DFT results

At the HSE12s level, Pu2O3 [P-3m1] shows a net magnetization of 2.00 μ_B/atom.

At the PBEsol level, the S_P⁰ defect in Y3PS2 [P-3m1] (supercell of 24 atoms) shows a density of states within about 0.4 eV of the Fermi energy of 0.378 states/eV per atom.

At the PBEsol level, GaO [Immm] shows a B0 of 105 GPa.

At the HSE06 level, Co3Ni (100) [I4/mmm] (d_slab = 7.0 Å) (remark: doubtful) shows a workfunction of 4.41 eV.

According to HSE06, ScPd4Ga2Al (10-10) [R-3m] (d_slab = 5.1 Å) has a workfunction of 4.21 eV.

At the rVV10 level, the In_V defect (6-fold site) in Mo2V2STe7 [P3m1] (substitution level 1/6) shows a density of states within about 0.4 eV of the Fermi energy of 0.529 states/eV per atom, a spin polarisation near the Fermi level of 16.91 %, a total magnetic moment per cell of 6.324 μ_B and a highest spin magnetic moment among all atomic sites of 1.385 μ_B.

According to MS-B86bl, the S_i⁰ defect in Zr3NbS8 [R-3m] (supercell of 24 atoms) has a density of states within about 0.4 eV of the Fermi energy of 0.351 states/eV per atom.

At the PET-OMAD-S (machine-learned potential) level, CuGe2As3 [Cc] (remark: without LO-TO splitting) shows a highest optical phonon frequency at Γ of 271 cm⁻¹.

At the HSE06 level, Zr4InGeN2 (11-20) [P-6m2] (d_slab = 8.1 Å) (remark: doubtful: it includes the strain energy of another functional's geometry) shows a specific surface energy of 1.72 J m⁻².

At the HISS level, BaRh2Sn (10-10) [P63/mmc] (d_slab = 11.8 Å) shows a workfunction of 3.08 eV.

At the PET-OMAD-S (machine-learned potential) level, Sn substituting for Al (next to 6 C) in Al2CO [R-3m] (1 in 16) shows a substitutional energy of 3.16 eV.

According to r2SCAN+D3(BJ), the S_Se defect in NbSeI3 [C2/c] (substitution level 1/8) has an a of 7.142 Å, a lattice parameter b of 14.02 Å, a cell length c of 13.74 Å, a mean distance between the dopant and its 3 nearest neighbours of 2.380 Å and a per-atom volume change ΔV/V0 of -0.323 %.

At the LDA level, V5Mo2 (100) [C2/m] (d_slab = 4.5 Å) shows a density of states within about 0.2 eV of the Fermi energy of 1.357 states/eV per atom.

At the HSE06 level, SrAu2P (100) [I-4m2] (d_slab = 4.3 Å) shows a density of states within about 0.2 eV of the Fermi energy of 0.451 states/eV per atom.

At the r2SCAN+SOC level, Ca3PtGa3Sn2 (10-10) [P-62m] (d_slab = 6.2 Å) (remark: doubtful: it includes the strain energy of another functional's geometry) shows a specific surface energy of 0.83 J m⁻².

At the PBEsol level, the Cl_Te defect (next to 1 Cd and 3 Hg) in Cd3Hg2SeTe4 [R3m] (substitution level 1/16) (remark: doubtful: it includes the strain energy of another functional's geometry) shows a substitutional energy of 0.04 eV.

At the HISS level, the Ca_Ba⁰ defect in BaCaSn2O6 [Pmn21] (supercell of 40 atoms) shows a computed widest DOS gap near the Fermi level EF of 4.258 eV and a computed electronic gap between occupied and empty levels of 4.258 eV.

At the PET-OMat-S (machine-learned potential) level, the Vac_Cu⁰ defect in NiCu2Al4 [I4/mmm] (28-atom supercell, referenced to the pure elements) shows an E_f of 0.38 eV.

At the PBEsol+DMFT level, NiAs-type VS shows a long-time d-shell moment in the paramagnet (maximum over sites) of 0.498 μ_B, a maximum short-time (τ = 0) d-shell moment of 1.971 μ_B and a quasiparticle mass renormalization of 1.531.

According to PBEsol, the Li_Pd defect (site 1 of 2) in D022 NbPd3 (x_Li = 16.7%) has a density of states within about 0.4 eV of the Fermi energy of 0.615 states/eV per atom.

At the r2SCAN level, the P_O defect (2-fold site) in NaCdVO4 [Cmcm] (substitution level 1/16) (remark: doubtful: the result may have an error that comes from the set-up or the analysis) shows a highest spin magnetic moment among all atomic sites of 0.456 μ_B.

At the OFR2 level, TaIr3Si2 [P4/mmm] shows a computed band gap of 0.00 eV.

At the HSE06 level, NaAg2Bi3ZrS8 [C2/m] shows an average volume per atom of 23.8 Å³/atom.

At the PET-OMat-S (machine-learned potential) level, the Ge_Si⁰ defect (site 1 of 3) in GeSi5 [P2/c] (48-atom supercell, Ge-rich conditions) shows an E_f of 0.05 eV.

According to PBEsol, Fe2Ni3Cu (110) [P4/mmm] (d_slab = 5.3 Å) has a workfunction of 4.89 eV.

According to PBEsol, Ti7Cr6 [R-3m] has a formation energy from the elements of 0.00 eV/atom.

At the PET-OMat-S (machine-learned potential) level, La3YBiSb3 [Amm2] shows an arithmetic mean of the Voigt and Reuss shear moduli of 25.57 GPa, a Young's modulus E in the Hill approximation of 65.59 GPa, a highest Gamma-point phonon wavenumber of the calculated cell of 145.7 cm⁻¹, an excess enthalpy over a mechanical mixture of Cmmm La3YSb4 and Cmmm La3YBi4 of 0.275 meV atom⁻¹, a Poisson's ratio νH in the Hill approximation of 0.283 and a longitudinal acoustic velocity (polycrystalline average) of 3.592 km s⁻¹.

At the r2SCAN level, CaY5Se6 [C2/m] shows an a of 7.072 Å, a lattice parameter b of 12.28 Å, a cell length c of 7.070 Å, a mass density of 5.501 g/cm³, an average nearest-neighbor distance ⟨dNN⟩ of 2.883 Å and a conventional unit-cell parameter β of 109.6 °.

According to r2SCAN, Ti2V2CN3 (11-20) [R-3m] (d_slab = 5.9 Å) has a density of states within about 0.2 eV of the Fermi energy of 0.466 states/eV per atom.

At the SOGGA level, the Vac_P⁰ defect (site 2 of 3) in ordered GaP0.625Sb0.375 [R3] (32-atom supercell, referenced to the pure elements) (remark: doubtful: it includes the strain energy of another functional's geometry) shows an E_f of 1.21 eV.

According to r2SCAN, the Al_In⁰ defect (site 2 of 2) in In3AlP2Sb2 [Amm2] (32-atom supercell, referenced to the pure elements) has an E_f of -0.29 eV.

At the r2SCAN level, Zn2SnSiN4 [Pmn21] shows a CBM effective mass of 0.22 m0.